| crystal | space group | functional | remark | result |
|---|---|---|---|---|
| tetragonal PaRuRh₂H | P4/mmm, tetragonal | r2SCAN meta-GGA | - | volume 13 Å³ per atom |
| orthorhombic CeU₃O₈ | Cmmm, orthorhombic | r2SCAN+U | - | sizes of spin moments (with spin-orbit coupling, Ce) 0.80 μB; net spin moment (with spin-orbit coupling) 5.68 μB per formula unit |
| W4Fe3 | P6/mmm | r2SCAN meta-GGA | - | sizes of spin moments (with spin-orbit coupling, Fe) 2.23 μB |
| K3MgCd2Cl9 | P-3m1 | r2SCAN+rVV10 | - | field gradient Vzz (Mg) 0.042 ×10²¹ V/m²; field gradient's asymmetry (Mg) 0.00; quadrupole coupling size (Mg) 0.202 MHz; highest NQR line (Mg) 0.061 MHz; field gradient Vzz (Cd) -0.145 ×10²¹ V/m²; field gradient's asymmetry (Cd) 0.00 |
| orthorhombic Sc₂RhIrAl₄ | Amm2, orthorhombic | r2SCAN meta-GGA | - | interband ε2 (0.5 eV) 50; interband ε2 (0.75 eV) 42; interband ε2 (1 eV) 31; interband ε2 (1.25 eV) 28; interband ε2 (1.5 eV) 24; interband ε2 (2 eV) 15 |
| trigonal Ac₆MnGe₂S₁₄ | P3, trigonal | r2SCAN+rVV10 | - | sizes of spin moments (with spin-orbit coupling, Mn) 4.39 μB; net spin moment (with spin-orbit coupling) 5.00 μB per formula unit |
| triclinic C₆H₄O₂NBr | P-1, triclinic | r2SCAN+rVV10 | - | mean Bader basin volume (C) 10.2 Å³; mean Bader basin volume (H) 5.7 Å³; mean Bader basin volume (O) 15.9 Å³; mean Bader basin volume (N) 7.0 Å³; mean Bader basin volume (Br) 34.5 Å³ |
| cubic ScMg₁₆Al₁₂ | I-43m, cubic | r2SCAN meta-GGA | - | states at the Fermi level 0.39 per eV per atom |
| NbWMo2 | P4/mmm | r2SCAN meta-GGA | - | field gradient Vzz (Mo) 3.34 ×10²¹ V/m²; field gradient's asymmetry (Mo) 0.88; quadrupole coupling size (Mo) 1.78 MHz; highest NQR line (Mo) 0.479 MHz |
| TaNb6Pt | Amm2 | r2SCAN meta-GGA | - | electrons per atom (filled shells, Ta 5d) 3.9; band centre from the Fermi level (filled shells, Ta 5d) -2.01 eV; electrons per atom (filled shells, Nb 4d) 4.3; band centre from the Fermi level (filled shells, Nb 4d) -1.85 eV; electrons per atom (filled shells, Pt 5d) 8.7; band centre from the Fermi level (filled shells, Pt 5d) -4.38 eV |
| tetragonal BaScMgPt₂ | I-4m2, tetragonal | r2SCAN meta-GGA | - | shear modulus 26.6 GPa; Young's modulus 71.1 GPa; Poisson ratio 0.34; density 8.44 g/cm³; hydrostatic bulk modulus 72.9 GPa; universal anisotropy index 0.25 |
| monoclinic Ac₃MnGa₂O₉ | C2/m, monoclinic | r2SCAN+U | - | volume 12 Å³ per atom |
| orthorhombic LaCuSnS₃ | Pnma, orthorhombic | HSE06 hybrid DFT | - | computed band gap 1.7 eV |
| K2ZnSiTe4 | I-42m | r2SCAN+rVV10 | - | field gradient Vzz (K) 2.02 ×10²¹ V/m²; field gradient's asymmetry (K) 0.30; quadrupole coupling size (K) 2.94 MHz; highest NQR line (K) 1.49 MHz; field gradient Vzz (Zn) -1.15 ×10²¹ V/m²; field gradient's asymmetry (Zn) 0.00 |
| tetragonal Sr₂BrClF₂ | P4mm, tetragonal | HSE06 hybrid DFT | - | computed least direct gap 6.88 eV; computed band gap with spin-orbit coupling 6.73 eV; computed least direct gap with spin-orbit coupling 6.73 eV |
| cubic BaMg₃Rh | Pm-3m, cubic | r2SCAN meta-GGA | - | bulk modulus 43 GPa |
| GeSi7 | P-43m | r2SCAN meta-GGA | - | distance to the next valence band 0.00 eV |
| monoclinic RbCeSn₂Cl₈ | C2/m, monoclinic | r2SCAN+U | - | nearest neighbours (Sn–Cl) 2.50 Å; nearest neighbours (Ce–Cl) 2.76 Å; nearest neighbours (Rb–Cl) 3.19 Å |
| orthorhombic BaLa₂GeN₄ | Cmcm, orthorhombic | HSE06 hybrid DFT | - | computed band gap 1.4 eV |
| tetragonal CaTi₂Rh₃ | P4/mmm, tetragonal | r2SCAN meta-GGA | - | colour CIELAB (L*) 73; colour CIELAB (a*) 2; colour CIELAB (b*) -3; colour CIELAB (C*) 4 |
| trigonal BaMn(PO₄)₂ | P-3, trigonal | r2SCAN+U | - | gap slope with pressure 34.2 meV/GPa; computed gap slope with log volume -2.17 eV; computed least direct gap slope with log volume -1.96 eV; log moment slope with log volume 0.16; hydrostatic bulk modulus 63.4 GPa |
| trigonal Cd₂Ru(CN)₆ | P-31m, trigonal | r2SCAN meta-GGA | - | electrons per atom (filled shells, Cd 4d) 9.9; band centre from the valence band top (filled shells, Cd 4d) -7.11 eV; electrons per atom (filled shells, Ru 4d) 7.0; band centre from the valence band top (filled shells, Ru 4d) -2.18 eV; electrons per atom (filled shells, C 2p) 2.4; band centre from the valence band top (filled shells, C 2p) -3.60 eV |
| Fe4CoSiB2 | I4/mcm | r2SCAN meta-GGA | - | volume 10 Å³ per atom |
| antiperovskite Pr₃AlC | Pm-3m, cubic | r2SCAN meta-GGA | - | plasma frequency 1.97 eV; rms Fermi velocity 3.24 ×10⁵ m/s; resistivity times mean free path 44.2 ×10⁻¹⁶ Ω m² |
| orthorhombic Y₂FeC | Immm, orthorhombic | r2SCAN+rVV10 | - | elastic constant (C44) 36.0 GPa; elastic constant (C55) 31.7 GPa; elastic constant (C66) 25.9 GPa |
| monoclinic Ba₂Ir₂ZnSn₃ | Cm, monoclinic | r2SCAN meta-GGA | - | field gradient Vzz (Zn) 10.1 ×10²¹ V/m²; field gradient's asymmetry (Zn) 0.10; quadrupole coupling size (Zn) 29.9 MHz; highest NQR line (Zn) 8.95 MHz |
| orthorhombic Y₂NiSb | Amm2, orthorhombic | r2SCAN meta-GGA | - | electrons per atom (filled shells, Sb 5p) 3.9; band centre from the Fermi level (filled shells, Sb 5p) -3.36 eV |
| NbMn6Ge6 | P6/mmm | r2SCAN meta-GGA | - | shear modulus 105 GPa; Young's modulus 256 GPa; Poisson ratio 0.21; density 7.88 g/cm³; hydrostatic bulk modulus 149 GPa; universal anisotropy index 0.10 |
| C15 CaRh₂ | - | r2SCAN meta-GGA | metallic, and in good metals electrons carry most of the heat | electronic thermal conductivity by Wiedemann Franz at 300 K 9.8 W/(m K); bulk over shear modulus 2.68; longitudinal sound speed 5.15 km/s; transverse sound speed 2.57 km/s; mean sound speed 2.89 km/s; Debye temperature 330 K; minimum lattice thermal conductivity 0.85 W/(m K) |
| monoclinic Na₃La₂UTe₆ | C2/m, monoclinic | r2SCAN+rVV10 | - | hole mass (along b) 3.8 m_e; hole mass (at 29° from [101]) 26 m_e |
| orthorhombic YCoSi₃ | Cmmm, orthorhombic | r2SCAN meta-GGA | - | permittivity at 633 nm (ε1) 7.9; permittivity at 633 nm (ε2) 14 |
| hexagonal ThCd₃ | P6₃/mmc, hexagonal | r2SCAN meta-GGA | - | states at Fermi level with spin-orbit coupling 0.45 per eV per atom |